Calculated properties

compound  space group  case  theory  result  experiment
Ti2MoSi6  C222  W substituting for Mo, 1 in 4  DFT-r2SCAN  lattice constant a 4.685 Å; lattice constant b 8.121 Å; lattice constant c 6.483 Å; mean distance from the doped site to its 10 nearest neighbours 2.655 Å; change in volume per atom -0.017 %  -
beta-K2CO3  C2/c, monoclinic  -  DFT-r2SCAN  lattice constant a 5.592 Å; lattice constant b 10.03 Å; lattice constant c 6.750 Å; β of the conventional cell 100.8 °  -
CuH2AsO4  Pna21  -  DFT-PBE  lattice constant a 7.155 Å; lattice constant b 8.188 Å; lattice constant c 7.088 Å  -
Si2GeSn  R3m, rhombohedral  gallium on the tin site (Ga_Sn), 1 of 7 replaced  DFT-PBE  lattice constant a 4.067 Å; lattice constant c 20.38 Å; mean distance from the doped site to its 4 nearest neighbours 2.440 Å; change in volume per atom -1.980 %  -
Ta  Im-3m  -  DFT-PBE  lattice constant a 3.319 Å; density 16.43 g/cm³; mean distance to the nearest neighbour 2.875 Å; mean distance from Ta to its 8 nearest neighbours 2.875 Å  a = 3.303 Å (293 K, X-ray diffraction), density = 16.6 g/cm³ (bulk)
CaBe2Ge2  Cmme, orthorhombic  indium on the germanium site (In_Ge) (4-fold site), 1 of 12 replaced  DFT-PBE  lattice constant a 5.710 Å; lattice constant b 5.731 Å; lattice constant c 9.954 Å; mean distance from the doped site to its 4 nearest neighbours 2.525 Å; change in volume per atom 1.515 %  -
W3MoS4Se4  Pmm2, orthorhombic  antimony on the selenium site (Sb_Se) (site 1 of 2), 1 of 8 replaced  rev-vdW-DF2  lattice constant a 3.233 Å; lattice constant b 12.94 Å; lattice constant c 5.601 Å; mean distance from the doped site to its 3 nearest neighbours 2.787 Å; change in volume per atom 1.609 %  -
Pt3Zn3Sn2  Pmm2  Al substituting for Zn (site 1 of 2), 16.7% Al  DFT-r2SCAN  lattice constant a 4.749 Å; lattice constant b 6.177 Å; lattice constant c 4.585 Å; mean distance from the doped site to its 12 nearest neighbours 2.896 Å; change in volume per atom 0.777 %  -
LiAg  -  (110) film, about 11 Å thick  DFT-PBE  lattice constant a 3.174 Å; lattice constant b 4.489 Å; mean distance to the nearest neighbour 2.708 Å; height between the outermost atoms 9.272 Å  -
Ga7AlN2P6  R3m, rhombohedral  -  DFT-PBE  lattice constant a 3.728 Å; lattice constant c 73.35 Å  -
SiC  Cmc21, orthorhombic  nitrogen on the carbon site (N_C) (site 1 of 2), -1% equibiaxial strain parallel to (10-10), N doping level 6.25%  DFT-PBEsol  lattice constant a 3.053 Å; lattice constant b 5.364 Å; lattice constant c 9.993 Å; mean distance from the doped site to its 4 nearest neighbours 1.910 Å; change in volume per atom 0.038 %  -
Nb2C  P-3m1, trigonal  -  DFT-PBE  lattice constant a 3.132 Å; lattice constant c 4.979 Å; density 7.766 g/cm³; mean distance to the nearest neighbour 2.194 Å; shortest distance between two atoms 2.194 Å  a = 3.122, c = 4.964 Å (Mo2C type), density = 7.85 g/cm³ (Mo2C type, x-ray)